Computed values

Crystal; Space group; Case; Functional; Remark; Result
c-silicon; -; tantalum in an interstitial position, charge +2, spin 3/2, about Td symmetry, nucleus: Si with 4 Si at 2.35 to 2.36 Å, 4.54 Å from the atom with the most spin, mean of 12 alike; HSE; sensitive to the k-mesh; "N↑ − N↓ in the atom's Voronoi cell 0.008 electrons; net s-electron spin within the atom's projector augmented-wave sphere 0.001 electrons; local p-channel spin population (PAW-sphere projection) -0.002 electrons; d contribution to the site's PAW-sphere spin magnetisation 0.002 electrons"
4H-silicon carbide; No. 186; iron in an interstitial position, 4H polytype, charge 0, spin 1, about C3v symmetry, nucleus: Si with 4 C at 1.84 to 1.88 Å, 3.67 Å from the atom with the most spin; PBEsol on HSE06 geometries; -; N↑ − N↓ in the atom's Voronoi cell 0.025 electrons